Simulation summary

| Crystal | Space group | Functional | Magnetic moment [μB/atom] |
|---|---|---|---|
| BeSiS3 | C2221 | r²SCAN | 0.00 |